DFT results

Within r²SCAN, NiSi₂(111)/TiN(111) coincidence interface with Si and N terminations respectively, P on a Si site (site of lowest segregation energy, one solute atom per 0.88 nm², near-coincidence match of 7:12 surface cells, in-plane rotation 10.9°, misfit accommodated by straining TiN -2.8% and -2.8%) (remark: an idealized interface, with no sites tried inside the TiN) is found to have a shortest P-Ni distance from the solute of 2.18 Å, a shortest P-Si distance from the solute of 2.30 Å, a shortest P-N distance from the solute of 2.99 Å, a Bader charge of the P solute of -0.68 e and a Voronoi volume of the P solute of 13.4 Å³.